r2SCAN meta-GGA predicts that an In3CsBr6(001) slab (space group Pnnm) has an Ead (intact H2, r2SCAN) of -0.06 eV.